{"compound": "CoPd5Sb3", "space_group": "Amm2", "system": "(111) surface, no spin", "method": "r²SCAN", "surface formation energy [J/m^2]": 0.88}
{"compound": "LaRuH6(010)", "space_group": "P2/c, no. 13", "method": "r²SCAN", "surface formation energy [J/m^2]": 0.28}
{"compound": "ScMo2Co3Ge3(100)", "space_group": "Imm2, no. 44", "system": "spin-unpolarized", "method": "r2SCAN+rVV10", "surface formation energy [J/m^2]": 2.64}
{"compound": "TiNbMn4Sb2(113)", "space_group": "P4/mmm, no. 123", "method": "r²SCAN", "surface formation energy [J/m^2]": 1.04}
{"compound": "Cd3In4Se9", "space_group": "C2", "system": "(42-3) surface", "method": "r2SCAN+rVV10", "surface formation energy [J/m^2]": 0.58}
{"compound": "Fe6CoPt2(112)", "space_group": "I4/mmm, no. 139", "method": "r²SCAN", "surface formation energy [J/m^2]": 2.31}
{"compound": "Pm3Sc3Tl2C2", "space_group": "R-3m", "system": "(01-12) surface", "method": "r²SCAN", "surface formation energy [J/m^2]": 1.13}
{"compound": "Cu3VO4(101)", "space_group": "I-42m, no. 121", "method": "r2SCAN+U+rVV10", "remark": "perhaps lowered by a distortion", "surface formation energy [J/m^2]": 0.75}
{"compound": "MnIr3(10-14)", "space_group": "R-3m, no. 166", "method": "r²SCAN", "surface formation energy [J/m^2]": 2.25}
{"compound": "TaMn6Pd(102)", "space_group": "Amm2, no. 38", "method": "r²SCAN", "surface formation energy [J/m^2]": 1.75}
{"compound": "MnFe3(221)", "space_group": "Pm-3m, no. 221", "method": "r²SCAN", "surface formation energy [J/m^2]": 2.45}
{"compound": "Cu2CdSiTe2Se2(111)", "space_group": "Fmm2, no. 42", "method": "r²SCAN", "surface formation energy [J/m^2]": 0.38}
{"compound": "Fe3RhAl4(001)", "space_group": "P4/mmm, no. 123", "method": "r²SCAN", "surface formation energy [J/m^2]": 2.37}
{"compound": "Hg2PoTe(100)", "space_group": "Cmmm, no. 65", "method": "r2SCAN+rVV10", "surface formation energy [J/m^2]": 0.19}
{"compound": "Sc3B4C(13-4)", "space_group": "C2/m, no. 12", "method": "r²SCAN", "surface formation energy [J/m^2]": 2.11}
{"compound": "MnFe2O4(01-12)", "space_group": "R-3, no. 148", "method": "r2SCAN+U", "surface formation energy [J/m^2]": 1.15}
{"compound": "V2Mn2C3(10-14)", "space_group": "R-3m, no. 166", "method": "r²SCAN", "surface formation energy [J/m^2]": 1.90}
{"compound": "Heusler Pd2TiSn(211)", "method": "r²SCAN", "surface formation energy [J/m^2]": 1.45}
{"compound": "monoclinic CrS(11-2)", "method": "r²SCAN", "surface formation energy [J/m^2]": 0.63}
{"compound": "ZrO2(10-11)", "space_group": "P63/mmc, no. 194", "measured": "ZrO2 (amorphous): mean surface energy = 0.7 J/m² (surface enthalpy, derived from experimental data)", "method": "r²SCAN", "remark": "perhaps lowered by a distortion", "surface formation energy [J/m^2]": 0.30}
{"compound": "WRe2C2(10-10)", "space_group": "P63/mmc, no. 194", "method": "r²SCAN", "surface formation energy [J/m^2]": 3.75}
{"compound": "Ni5Zn(0001)", "space_group": "P63/mcm, no. 193", "method": "r²SCAN", "surface formation energy [J/m^2]": 1.89}
{"compound": "NO2(201)", "space_group": "P21/m, no. 11", "method": "r2SCAN+rVV10", "surface formation energy [J/m^2]": 0.17}
{"compound": "Ti8MnPd3In4(101)", "space_group": "P4/mmm, no. 123", "method": "r²SCAN", "surface formation energy [J/m^2]": 1.44}